DFT results

At the LDA (VWN) level, monoclinic Ni2PdPtSi2Ge2 (Pm) (remark: doubtful: it includes the strain energy of another functional's geometry) shows a mixing energy relative to PtPdNi2Si4 and PtPdNi2Ge4 in the Pm structure of 23.33 meV atom⁻¹.